{"formula": "Hf₃SiN", "case": "thin (110)-oriented layer, about 10 Å thick, orientation given in the ordered crystal's axes, with zirconium in place of the outermost hafnium", "xc": "r2SCAN meta-GGA", "work function [eV]": 3.5}
{"formula": "La5PSe4", "sg": "I4/mmm", "case": "(110) surface, 9.0 Å film", "xc": "optB88-vdW", "remark": "doubtful: it includes the strain energy of another functional's geometry", "surface energy [J/m²]": 0.7}
{"formula": "tetragonal In₃Sn", "sg": "I4/mmm", "xc": "optPBE-vdW", "remark": "doubtful: it includes the strain energy of another functional's geometry", "formation energy [eV per atom]": 0.0}
{"formula": "Mn2FeAl", "sg": "P4mm", "xc": "r2SCAN meta-GGA", "remark": "doubtful", "lattice constant a [Å]": 2.683, "lattice constant c [Å]": 7.166}
{"formula": "rhombohedral Sc₄PtCu₂Ga", "sg": "R3̄m", "case": "(101̄0) surface plane, 5.3 Å slab", "xc": "HSE06 hybrid DFT", "density of states within about 0.2 eV of the Fermi level [states/eV per atom]": 0.579}
{"formula": "orthorhombic Rh₃In", "sg": "Pmmn", "case": "(1 0 0) surface plane, 9.0 Å slab", "xc": "r2SCAN meta-GGA", "mean distance to the nearest neighbour [Å]": 2.696, "distance between the film's outermost nuclei [Å]": 7.192, "shortest distance between two atoms [Å]": 2.669}
{"formula": "monoclinic TiMoSe₄", "sg": "Cm", "case": "nanosheet, layer count 1", "xc": "rVV10", "formation energy [eV per atom]": -0.6}
{"formula": "orthorhombic ordered Sn₀.₅Ge₀.₅Te", "sg": "Pmc2₁", "xc": "PET-OMat-S (machine-learned potential)", "remark": "doubtful: it includes the strain energy of another functional's geometry", "formation energy [eV per atom]": -0.2}